First-principles data

LAK on r2SCAN geometries predicts that a Zn atom (bonded to 4 O; 2.66 Å from the defect) at interstitial H (charge -1; as H on metal; nearest metals In at 1.7 Å, Zn at 2.7 Å, In at 2.7 Å, Zn at 3.9 Å and Ga at 3.9 Å) in underdense amorphous InGaZnO4 of density 5.53 g/cm³ (remark: such values missed their lab check; a learned potential made the glass; usually not the lowest form at this charge; includes a lasting rearrangement of the glass) has a quadrupole coupling C_Q of ⁶⁷Zn of 33.5 MHz.